DFT results

DD-PBE0 on HSE06 geometries run on 4H-SiC, C–Sc defect pair (C_i–Sc_Si), 4H polytype, charge 0, spin 1/2, on the quasi-cubic site of Si, about Cs symmetry, nucleus: C with 1 C at 1.29 Å, 1 Si at 1.75 Å and 1 Sc at 2.18 Å, part of the defect, 1.29 Å from the atom with the most spin finished: carbon-13 contact hyperfine coupling = 22.6 MHz, ¹³C anisotropic hyperfine parameter b (A∥ = a + 2b) = 22.2 MHz, spin density integrated over the atom's Voronoi cell = 0.225 electrons
r2SCAN on HSE06 geometries run on monoclinic HfO2, Sr–C defect pair (Sr_Hf–C_O), charge -1, spin 1/2, on the O site with 3 Hf at a mean 2.08 Å, about C1 symmetry, nucleus: C with 1 O at 1.47 Å and 2 Hf at 2.15 to 2.25 Å, part of the defect and with the most spin (remark: in a test radical the isotropic part was over 25% off the all-electron value) finished: carbon-13 contact hyperfine coupling = 145 MHz, ¹³C anisotropic hyperfine parameter b (A∥ = a + 2b) = 66.2 MHz
PBEsol on HSE06 geometries run on h-BN (space group P6_3/mmc, hexagonal), vacancy–C defect pair (V_N–C_B), at the measured lattice, charge -1, spin 1/2, about C1 symmetry, nucleus: C with 2 B at 1.55 to 1.71 Å and 1 N at 1.60 Å, part of the defect and with the most spin (remark: this charge is never the stable one) finished: carbon-13 contact hyperfine coupling = 49.8 MHz, ¹³C anisotropic hyperfine parameter b (A∥ = a + 2b) = 50.4 MHz, spin density integrated over the atom's Voronoi cell = 0.536 electrons
r2SCAN on HSE06 geometries run on C (space group Fd-3m), Mg on C's site next to Sn on C's site, charge +1, spin 1/2, about Cs symmetry, nucleus: C with 3 C at 1.49 to 1.61 Å, 1 Mg at 1.85 Å and 1 Sn at 2.31 Å, 3.09 Å from the atom with the most spin (remark: in a test radical the isotropic part was over 25% off the all-electron value) finished: carbon-13 contact hyperfine coupling = -10.2 MHz, ¹³C anisotropic hyperfine parameter b (A∥ = a + 2b) = -1.51 MHz